DFT results

Q: What does r2SCAN+rVV10 give for the reaction In(CH3)3(g) → In(CH3)2* + CH3* (dissociative adsorption; the two halves go to the two atoms of one dimer) at whichever two nearby dimer atoms give the lowest path (bare Si and bare Si) on bare Si(001)-2×1 (2.36 nm² surface cell)?
A: The change in the cell's outward dipole (with the products adsorbed, from the surface before the step) is 0.43 e Å.

Task: estimate the r2SCAN+rVV10 result for the etch step (*O)3Ti(OH) + HF(g) → (*O)3TiF + H2O(g) (HF replacing OH; Ti in place of the reacting Si atom) on hydroxylated α-cristobalite SiO₂(101) (4.9 OH/nm², single silanols) (1.63 nm² supercell) (remark: the saddle covers only a later part of the step).
Answer: outward dipole moment of the cell at the TS relative to the unreacted surface 0.00 e Å